Crystal & System & Functional & Remark & Quadrupole coupling C_Q of ¹⁷O [MHz] & Field-gradient asymmetry η \\
\hline
amorphous In-Ga mixed oxide with a molar In-to-Ga ratio of 1:2 & O atom (bonded to 1 In and 2 Ga; 3.19 Å from the defect) at an O vacancy (charge +2; the missing O was bonded to 1 In and 2 Ga; nearest metals Ga at 2.0 Å, Ga at 2.3 Å, In at 2.5 Å, Ga at 2.9 Å and Ga at 3.1 Å) & DFT (r2SCAN) & such values missed their lab check; a learned potential made the glass & 6.37 & 0.61 \\